Simulation summary

Holes in Y2ZnO4 (C2/m) was studied in HSE06 with spin–orbit coupling, where its thermoelectric power at room temperature and a carrier density of 1e+18 cm⁻³ equals 593 uV/K, its thermoelectric power at room temperature and a carrier density of 1e+19 cm⁻³ equals 395 uV/K, its thermoelectric power at room temperature and a carrier density of 1e+20 cm⁻³ equals 204 uV/K and its thermoelectric power at room temperature and a carrier density of 1e+21 cm⁻³ equals 60 uV/K.
Within HSE06 with spin–orbit coupling, CB electrons in tetragonal SrAu2F8 (I422) is found to have a thermoelectric power at room temperature and a carrier density of 1e+18 cm⁻³ of -699 uV/K, a thermoelectric power at room temperature and a carrier density of 1e+19 cm⁻³ of -500 uV/K, a thermoelectric power at room temperature and a carrier density of 1e+20 cm⁻³ of -305 uV/K and a thermoelectric power at room temperature and a carrier density of 1e+21 cm⁻³ of -125 uV/K.